At the r2SCAN+rVV10 level, GeInTe (R-3m, no. 166) shows a Λ at κ_cum/κL = 0.5 (r2SCAN phonon BTE, 300 K) of 85.3 nm and a 4-phonon to total scattering rate ratio for heat-carrying modes (phonon BTE, r2SCAN, 300 K) of 17.2 %.
At the r2SCANh level, GeSi7 (P-43m) (remark: without LO-TO splitting) shows a highest Γ-point phonon frequency of 514 cm-1.
According to r2SCAN+U, manganese(II) tellurite (Pnma, no. 62) has a volume of 13 Å³/atom.
According to r2SCAN, Ba2In7Ge (P4mm) has a volume of 30 Å³/atom.
At the r2SCAN+rVV10 level, the (11-22) surface of Rb2Te2 (rubidium telluride) (P-62m, no. 189) shows an E_surf of 0.3 J m-2.
According to G0W0@r2SCAN, InAlSeS2 (Cmc21) has an onset of fast impact ionization (II) by conduction electrons in one-shot GW of 7 eV, a calculated Eg (G0W0, as used in the ionization rates) of 3.23 eV, a G0W0 onset of fast hole-initiated impact ionisation of 4.1 eV and a G_0W_0 lifetime τe at E − E_CBM = 15 eV of 0.67 fs.
At the r2SCAN level, indium titanate (Pnma, no. 62) shows a κL along a at 300 K (BTE, r2SCAN) of 5.29 W m⁻¹ K⁻¹, a lattice thermal conductivity along the b axis at 300 K (BTE, r2SCAN) of 5.90 W m⁻¹ K⁻¹, a κph ∥ c (300 K, BTE, r2SCAN) of 4.49 W m⁻¹ K⁻¹, a Λ at κ_cum/κL = 0.5 (r2SCAN phonon BTE, 300 K) of 50.1 nm, an isotopically pure average lattice thermal conductivity at 300 K (r2SCAN, BTE) of 5.24 W m⁻¹ K⁻¹ and a 4-phonon to total scattering rate ratio for heat-carrying modes (phonon BTE, r2SCAN, 300 K) of 5.8 %.
According to r2SCAN, Mo3Fe3C (molybdenum iron carbide) (Fd-3m, no. 227) has a modulus of rigidity of 114 GPa and an elastic modulus (E) of 294 GPa.
According to r2SCAN, from the elastic constants, La4O4S3 (Amm2, no. 38) has a vL (polycrystal) of 5.03 km s⁻¹, a vt (polycrystal) of 2.65 km s⁻¹ and a Debye temperature θD calculated from elastic constants of 321 K.
According to r2SCAN, the (3 3 1) surface of ZnCo2S4 (zinc cobalt sulfide) (Fd-3m, no. 227) (spin-restricted) has an E_surf of 1.2 J m-2.
According to r2SCAN, DyRuB2 (dysprosium ruthenium boride) (Pnma, no. 62) has a volume of 12 Å³/atom.
At the PBEsol level, Tl2Mn3Te6 (thallium manganese telluride) (C2/m, no. 12) shows an average transport spin polarization P (phonon scattering only) of 59 %, a maximum spin polarization of the phonon-limited current over all directions of 75 %, a magnitude of the average transport spin polarization (electron–phonon scattering only) of 59 % and a smallest principal value of the phonon-limited resistivity tensor at 300 K of 86.81 μΩ·cm.
At the r2SCAN+rVV10 level, the (21-30) surface of CaIn2P2 (calcium indium phosphide) (P63/mmc, no. 194) shows an E_surf of 1.0 J m-2.
At the linear response in r2SCAN level, Ti2VC3 (P-3m1) (spin-orbit: if heavy) shows an electron-phonon coupling parameter λel-ph of 0.51.
At the r2SCAN level, Sr2PtAs2 (Immm) shows a modulus of rigidity of 30 GPa and an elastic modulus (E) of 77 GPa.
According to phonons at Γ and the response to a field (r2SCAN+rVV10), GeNa2P2 (Ibam, no. 72) has a static dielectric constant used in AMSET of 20.0 and an effective PO phonon energy ħω_PO of 25 meV.
According to r2SCAN, intermetallic Co8Pt3(0 0 1) surface (C2/m, no. 12) has an E_vac − EF of 4.5 eV.
According to r2SCAN+DMFT at 600 K with J = 1 eV and a fixed double counting, paramagnetic, with an assumed rate for phonons, intermetallic MnFe3Al4 (I4/mmm, no. 139) (j: 1.0, double counting: fixed, bands: r2scan, kelvin: 600) has a DMFT resistivity in the paramagnetic state at 600 K of 77 μΩ·cm and a paramagnetic DMFT Seebeck coefficient at 600 K of 0.0 uV/K.
According to r2SCAN, intermetallic YPdZn (P-62m, no. 189) has a bulk modulus B of 96 GPa.
In the lab, ZnFe2O4 (Fd-3m) shows a thermal conductivity of 0.0406 W/(cm K) (ceramic, 293 K, sintered at 1300 C). At the Boltzmann equation in r2SCAN+U level, spinel ZnFe2O4 (Fd-3m) (temperature: 300) (remark: without scattering by spins) shows an isotropically averaged lattice contribution to the thermal conductivity at 300 K (DFT+U, r2SCAN functional) of 19.84 W m⁻¹ K⁻¹, a lattice thermal conductivity along the least conductive direction at 300 K (BTE, r2SCAN+U) of 19.84 W m⁻¹ K⁻¹ and a ratio of κph along the most conductive direction to that along the least conductive (300 K, Boltzmann equation, r²SCAN+U) of 1.00.
At the r2SCAN with the gap of HSE06, with independent particles level, orthorhombic ZnSiN2 (Pna21) shows a thin-film extinction coefficient (k) at λ = 193 nm of 0.22 and a refractive index n of the film at 193 nm of 2.75.
At the a photodiode's simulation (drift-diffusion, with HSE06's gap and AMSET on r2SCAN's bands) level, orthorhombic perovskite lanthanum yttriate (wavelength: 160, thickness: 2000, diameter: 50, bias: 3, gap: HSE06, bands: semilocal) shows a quantum efficiency under 160 nm illumination of 100 %.
According to r2SCAN, YCr(BO3)2 (R-3) has a Λ at κ_cum/κL = 0.5 (r2SCAN phonon BTE, 300 K) of 61.3 nm and a 4-phonon to total scattering rate ratio for heat-carrying modes (phonon BTE, r2SCAN, 300 K) of 4.0 %.
At the r2SCAN+rVV10 level, K2Pd2Sn (Immm) shows a bulk modulus B of 39 GPa.